When YN (Fm-3m) is measured, the formation enthalpy is -301 kJ/mol (298 K).
Q: What does HSEsol give for rock-salt yttrium mononitride [Fm-3m, no. 225]?
A: The E_form is -1.94 eV per atom.

Q: What does r²SCAN+rVV10 give for Sn2P2S6 [P21/c]?
A: The E_form is -0.42 eV per atom.